GaB3N2P2 [Cm] by r2SCAN meta-GGA → heat of formation -0.2 eV/atom
Li3Ga2AlO6 [C2/m], (100) surface, 12.9 Å film by DFT-LDA → surface energy per unit area 1.9 J m⁻²
BiGe2SbTe5 [Cm, No. 8], (010) surface plane, t_film = 12.1 Å by DFT-LDA → VBM depth below vacuum 4.9 eV
SiO2, (110) film, about 12 Å thick, with Se for the outermost O by r2SCAN meta-GGA → VBM depth below vacuum 6.9 eV
gallium germanium telluride (GaGeTe) [R-3m, No. 166] by PBE+D3(BJ) → mean atomic volume 28 A^3/atom
Na7W [Pm-3] by PBE+rVV10L (remark: doubtful: it includes the strain energy of another functional's geometry) → heat of formation 0.9 eV/atom
Al2InP3 [P3m1, No. 156], Ge atom occupying an Al lattice site (site 2 of 2), substituted fraction x = 1/8 by B3LYP (remark: doubtful) → net spin magnetic moment per cell 0.500 μB, maximum spin magnetic moment on a single atom 0.015 μB
NbO5Ta [Pm, No. 6] by DFT-LDA → computed largest spacing between adjacent energy levels near the Fermi level 1.801 eV, computed HOMO-LUMO gap 1.801 eV
GeMgO6Si2 [R3, No. 146], 2D sheet, 1 layer thick by rev-vdW-DF2 (remark: doubtful) → CBM depth below vacuum 1.5 eV
MoSeTe [Cm, No. 8], 2D sheet, 1 layer thick by rev-vdW-DF2 → mean distance to the closest neighbouring atom 2.610 Å, out-of-plane distance between the outermost atoms 3.495 Å, unit-cell parameter a 3.421 Å
CdPbSe2 [Pmn2_1, No. 31], (100) surface plane, t_film = 4.0 Å by r2SCAN meta-GGA → VBM depth below vacuum 5.3 eV
strontium oxide (SrO), (001) surface slab, approx. thickness 13 Å, Cd instead of the outermost Sr by DFT (PBEsol) → VBM depth below vacuum 5.8 eV
titanium orthosilicate (TiSiO4) [I4_1md, No. 109], (110) surface plane, t_film = 6.6 Å by DFT (PBE) → CBM depth below vacuum 5.6 eV
Co3GeSi2Ti3 [P-6, No. 174], Ga atom occupying a Si lattice site (next to 3 Co and 6 Ti), substituted fraction x = 1/6 by MACE-MPA-0 (machine-learned potential) → substitution energy 1.0 eV
ordered W0.5Mo0.5S1.75Se0.25 [P3m1, No. 156], neutral S vacancy (site 2 of 7), 36-atom supercell, referenced to the pure elements by r2SCAN+D3(BJ) → formation energy E_f 3.4 eV
Cu3S2TaTe2 [Cmm2, No. 35] by DFT (PBE) → heat of formation -0.5 eV/atom
CdInSc6 [P-6m2, No. 187] by DFT (PBEsol) → unit-cell parameter a 6.328 Å, cell length c 5.122 Å
N5Sb3 [Cmcm, No. 63], (001) surface plane, t_film = 10.4 Å by DFT (PBEsol) → surface energy per unit area 1.7 J m⁻²
B2 ruthenium aluminide [Pm-3m, No. 221], (110) surface plane, t_film = 8.4 Å by DFT (PBE) → mean density of states in a window of roughly ±0.2 eV centred on E_F 0.853 states/eV per atom
Au2CsSc3Te6 [C2/m, No. 12], (110) surface plane, t_film = 12.0 Å by PET-OMat-S (machine-learned potential) → surface energy per unit area 0.2 J m⁻²
PdSbSe [P2_13, No. 198] by r2SCAN meta-GGA → heat of formation -0.4 eV/atom
N3TiZr2 [P-3m1, No. 164], Mn atom occupying a Ti lattice site, substituted fraction x = 1/4 by DFT (PBEsol) → spin polarization near the Fermi level 13.03 %
copper (Cu), (110) surface plane, t_film = 7.6 Å by DFT (PBEsol) → surface energy per unit area 1.9 J m⁻² [experiment: Cu (Fm-3m): mean surface energy 1.72 J/m² (solid at melting point)]
ordered In0.5Ga0.5S [R3m, No. 160], 2D sheet, N = 4 layers by PBE+D3(BJ) → energy of cleavage 0.3 J m⁻²